Computed values

Within r2SCAN+rVV10, Pmn2$_1$ Ag$_3$PS$_4$(100) covered by Fm$\bar{3}$m Cu(111) (remark: this method failed a lab check: work of separation) is found to have a work of separation (WoS) of 1.36 J/m².